DFT results

ωB97X-D3(BJ) gives gaseous GaO2 (name: gallium dioxide) a harmonic vibrational wavenumber (mode 1 of 4, in increasing order) of 182 cm^-1, a harmonic vibrational wavenumber (mode 2 of 4, in increasing order) of 196 cm^-1, a harmonic vibrational wavenumber (mode 3 of 4, in increasing order) of 659 cm^-1 and a harmonic vibrational wavenumber (mode 4 of 4, in increasing order) of 975 cm^-1.

rev-vdW-DF2 gives the band of the Si-H stretch of SiH bonded to four Si (one mode per cell) at the reacting site after the step BH3(g) → BH2* + H* (at an adatom and the nearest rest atom (bare Si and bare Si)) on clean Si(111)-2×2 with adatoms (cell area 1.5 nm²) (remark: the product may have lower forms) a harm. freq. of 2042 cm^-1.

rev-vdW-DF2 gives the band of the scissor of NH2 bonded to Si (5 modes per cell) at the reacting site before the step N-H* + Hf(NEtMe)4 → N-Hf(NEtMe)3* + HNEtMe on β-phase Si$_{3}$N$_{4}$ (0001) surface with areal densities of 6.0 NH$_{2}$/nm² and 6.0 NH/nm² (cell area 1.5 nm²) (remark: such values missed their lab check in r2SCAN+rVV10) a harmonic freq. (intensity-weighted avg.) of 1482 cm^-1.

HSE06 at r2SCAN's lattice predicts that F on O's site next to Hf on Si's site in alpha-quartz SiO2 (P3221) (charge +1, C1 symmetry, local vibrational mode: the only one found about its light atoms, mainly a stretch of Si-F, in a phonon gap) (remark: its lab check passed, but had no case like this; further local modes may be missing) has a harm. freq. of 946 cm^-1.

ωB97X-D3(BJ) predicts that gaseous CrO(OH) (name: hydroxooxochromium) has a harmonic vibrational wavenumber (mode 1 of 6, in increasing order) of 163 cm^-1, a harmonic vibrational wavenumber (mode 2 of 6, in increasing order) of 417 cm^-1, a harmonic vibrational wavenumber (mode 3 of 6, in increasing order) of 513 cm^-1, a harmonic vibrational wavenumber (mode 4 of 6, in increasing order) of 740 cm^-1, a harmonic vibrational wavenumber (mode 5 of 6, in increasing order) of 1036 cm^-1 and a harmonic vibrational wavenumber (mode 6 of 6, in increasing order) of 3970 cm^-1.

rev-vdW-DF2 predicts that the band of the O-H stretch of OH bonded to Hf and Zr (one mode per cell) at the reacting site after the step O-H* + HfCl4 → O-HfCl3* + HCl on hydroxylated monoclinic ZrO2(-111), with 4.5 bridging OH per nm² (1.3 nm² cell) (remark: such values missed their lab check in r2SCAN+rVV10; the product may have lower forms) has a harm. freq. of 3663 cm^-1.

HSE06 at r2SCAN's lattice gives interstitial hydrogen ($\mathrm{H_{i}}$) in 4H-SiC (P6$_{3}$mc) (4H polytype, charge +1, Cs symmetry, local vibrational mode: the 3rd highest of 3, mostly of atoms other than the defect's H, in a phonon gap) (remark: its lab check passed, but had no case like this) a harm. freq. of 688 cm^-1.

r2SCAN meta-GGA predicts that a nitrogen–vacancy defect pair ($\mathrm{N_{S}}$–$\mathrm{V_{S}}$) in 2H-MoS$_{2}$ (2H polytype, at the measured lattice, charge +1, C3v symmetry, local vibrational mode: the 2nd highest of 2) (remark: the structure may be metastable in r2SCAN; may lie within the host's longitudinal optical band) has a harm. freq. of 491 cm^-1 and a localised-mode wavenumber in the harmonic approximation for ¹⁵N rather than ¹⁴N on the defect's N site of 484 cm^-1.

PBEsol at r2SCAN's lattice gives interstitial N in bixbyite In2O3 (Ia-3) (charge 0, C1 symmetry, local vibrational mode: the 3rd highest of 3, in a phonon gap) (remark: its lab check passed, but had no case like this) a harm. freq. of 277 cm^-1.

RPBE predicts that a boron–hydrogen defect pair ($\mathrm{B_{Ge}}$–$\mathrm{H_{i}}$) in Ge-I (at the measured lattice, charge 0, C3v symmetry, local vibrational mode: the highest of 4, mainly a stretch of B-H) (remark: rough, as the stretch pulls hard on its neighbours) has a harmonic mode frequency ω (64-site supercell, Brillouin zone sampled at one point) of 1966 cm^-1.

RPBE at r2SCAN's lattice predicts that As on C's site next to interstitial C in C (Fd-3m) (charge 0, Cs symmetry, local vibrational mode: the 2nd highest of 4 found about its light atoms, mostly of atoms other than the defect's C) (remark: the defect's name may not fit its relaxed structure; the defect has a further local mode, which wasn't calculated) has a harm. freq. of 1619 cm^-1.

ωB97X-D3(BJ) gives gaseous SiOCl⁻ (singlet, anion of: chlorooxosilicon) a harmonic vibrational wavenumber (mode 1 of 3, in increasing order) of 221 cm^-1, a harmonic vibrational wavenumber (mode 2 of 3, in increasing order) of 345 cm^-1 and a harmonic vibrational wavenumber (mode 3 of 3, in increasing order) of 1164 cm^-1.

ωB97X-D3(BJ) predicts that gaseous N2H⁺ (singlet, cation of: diazenyl radical) has a harmonic vibrational wavenumber (mode 1 of 4, in increasing order) of 741 cm^-1, a harmonic vibrational wavenumber (mode 2 of 4, in increasing order) of 741 cm^-1, a harmonic vibrational wavenumber (mode 3 of 4, in increasing order) of 2427 cm^-1 and a harmonic vibrational wavenumber (mode 4 of 4, in increasing order) of 3402 cm^-1.

r2SCAN+rVV10 predicts that the band of the bend of SiH bonded to Ge and two Si (2 modes per cell) at the reacting site after the step Si2H6(g) → Si2H5* + H* (at the two atoms of one dimer (bare Si and bare Si)) on clean Si0.75Ge0.25(001)-2×1 (2.4 nm² cell) (remark: the product may have lower forms) has a harmonic freq. (intensity-weighted avg.) of 616 cm^-1 and a harmonic frequency with H replaced by D of 463 cm^-1.

r2SCAN+rVV10 gives the band of the symmetric C-H stretch of CH3 bonded to Si (3 modes per cell) at the reacting site after the step SiMe3(NMe2) → SiMe3* + NMe2* on bare ($\bar{1}$11) surface of monoclinic HfO$_{2}$ (cell area 1.3 nm²) (remark: such values missed their lab check in r2SCAN+rVV10; the product may have lower forms) a harmonic freq. (intensity-weighted avg.) of 3005 cm^-1, an anharmonic frequency (Morse estimate) of 2876 cm^-1 and a harmonic frequency with H replaced by D of 2160 cm^-1.

HSE06 at r2SCAN's lattice gives a vacancy–hydrogen defect pair ($\mathrm{V_{O}}$–$\mathrm{H_{i}}$) in zircon-type HfSiO$_{4}$ (charge -3, C1 symmetry, local vibrational mode: the highest of 2, mainly a stretch of Hf-H) a harm. freq. of 1709 cm^-1.

RPBE at r2SCAN's lattice gives interstitial H in Si2N2O (Cmc21) (charge -1, C1 symmetry, local vibrational mode: the 2nd highest of 2, a bend or wag of H across its bond to Si) (remark: may lie within the host's longitudinal optical band) a harm. freq. of 1249 cm^-1.

PBEsol at r2SCAN's lattice gives B on Al's site next to interstitial H in wurtzite AlN (P63mc) (charge -1, Cs symmetry, local vibrational mode: the highest of 5, mainly a stretch of B-H) a harm. freq. of 2313 cm^-1.

r2SCAN meta-GGA predicts that Mg on Al's site next to interstitial H in alpha-Al2O3 (R-3c) (charge +2, C1 symmetry, local vibrational mode: the 2nd highest of 3, a bend or wag of H across its bond to O) has a harm. freq. of 1263 cm^-1, a wavenumber ν̃ in the harmonic approximation for ²H on the defect's H site of 926 cm^-1 and a harmonic wavenumber after ¹⁶O → ¹⁸O isotopic substitution of one oxygen atom 1.00 Å from the defect's hydrogen of 1260 cm^-1.

ωB97X-D3(BJ) predicts that gaseous ZrI2 (name: zirconium diiodide) has a harmonic vibrational wavenumber (mode 1 of 3, in increasing order) of 23 cm^-1, a harmonic vibrational wavenumber (mode 2 of 3, in increasing order) of 175 cm^-1 and a harmonic vibrational wavenumber (mode 3 of 3, in increasing order) of 284 cm^-1.

ωB97X-D3(BJ) gives gaseous SiHCl (name: chlorosilylene) a harmonic vibrational wavenumber (mode 1 of 3, in increasing order) of 536 cm^-1, a harmonic vibrational wavenumber (mode 2 of 3, in increasing order) of 834 cm^-1 and a harmonic vibrational wavenumber (mode 3 of 3, in increasing order) of 2063 cm^-1.

ωB97X-D3(BJ) predicts that gaseous GaHF⁻ (singlet, anion of: fluorohydridogallium) has a harmonic vibrational wavenumber (mode 1 of 3, in increasing order) of 475 cm^-1, a harmonic vibrational wavenumber (mode 2 of 3, in increasing order) of 621 cm^-1 and a harmonic vibrational wavenumber (mode 3 of 3, in increasing order) of 1307 cm^-1.

RPBE at r2SCAN's lattice predicts that C on O's site next to Ta on Hf's site in HfZrO4 (Pc) (polar orthorhombic phase, Hf and Zr in alternate (001) planes, charge -1, at a 4-fold site of O, C1 symmetry, local vibrational mode: the only one, mainly a stretch of Ta-C) (remark: its lab check passed, but had no case like this) has a harm. freq. of 908 cm^-1.

ωB97X-D3(BJ) predicts that gaseous RuHCl2⁻ (triplet, anion of: dichlorohydridoruthenium) has a harmonic vibrational wavenumber (mode 1 of 6, in increasing order) of 106 cm^-1, a harmonic vibrational wavenumber (mode 2 of 6, in increasing order) of 109 cm^-1, a harmonic vibrational wavenumber (mode 3 of 6, in increasing order) of 288 cm^-1, a harmonic vibrational wavenumber (mode 4 of 6, in increasing order) of 336 cm^-1, a harmonic vibrational wavenumber (mode 5 of 6, in increasing order) of 527 cm^-1 and a harmonic vibrational wavenumber (mode 6 of 6, in increasing order) of 2134 cm^-1.

DFT (PBEsol) predicts that the band of the antisymmetric C-H stretch of CH3 bonded to N (the lower in wavenumber of 2 such; 4 modes per cell) at the reacting site after the step Hf(NMe2)4 → Hf(NMe2)3* + NMe2* on bare ruthenium (0001) substrate (cell area 1.0 nm²) (remark: such values missed their lab check in r2SCAN+rVV10; the product may have lower forms) has a harmonic freq. (intensity-weighted avg.) of 2875 cm^-1.

PBEsol at r2SCAN's lattice gives a carbon–hydrogen defect pair ($\mathrm{C_{O}}$–$\mathrm{H_{i}}$) in β-Ga$_{2}$O$_{3}$ (C2/m) (charge -1, at a 3-fold site of O, Cs symmetry, local vibrational mode: the 3rd highest of 4, a bend or wag of H across its bond to C) a harm. freq. of 831 cm^-1.